| Compound | Space group | System | Functional | Remark | Result |
|---|---|---|---|---|---|
| InGa3P2Sb2 | P-4m2 | -1% isotropic strain within the (001) plane | DFT-LDA | doubtful: the gap is so narrow that the bands may be crossed or inverted | computed minimum vertical band gap 0.124 eV |
| ordered LaAs0.5Sb0.5 | P4/mmm | - | DFT-LDA | without LO-TO splitting | highest-frequency Γ mode without LO–TO splitting 166 cm^-1 |
| Sb4O2S2TeSe | Cm | +1% uniaxial strain parallel to [010] | TM | - | computed band-gap energy 0.82 eV |
| CoCu3 | R-3m | in the unit cell of CoPt3 | PBEsol+DMFT | - | computed band-gap energy 0.00 eV |
| FeB-type hafnium monosilicide | Pnma | - | SevenNet-l3i5 (machine-learned potential) | - | relative energy E_rel (reference: Cmcm structure) -1.86 meV/atom |
| Pt2Pd3 | I4/mmm | - | LAK | doubtful: it includes the strain energy of another functional's geometry | formation enthalpy 0.01 eV atom⁻¹ |
| Al5P2As2Sb | R3m | 3 GPa | DFT (PBEsol) | - | lowest zone-centre optic mode frequency (negative when imaginary) 41.03 cm^-1 |
| CaFe2SiP | I4mm | - | r2SCAN meta-GGA | - | lattice parameter a 3.870 Å; cell parameter along the c axis 9.723 Å; mass per unit volume 4.809 g/cc; mean NN distance 2.372 Å |